ZrTi$_5$C$_3$ (C2/m, No. 12), dilute limit of In doping | DFT (r2SCAN) | heat of solution of In 2.39 eV | heat of solution of In at saturation 3.58 eV | change of volume by one atom of In 4.4 Å³
Fe3Pd8 (Cmmm), (131) surface | DFT (r2SCAN) | surface energy 1.84 J/m2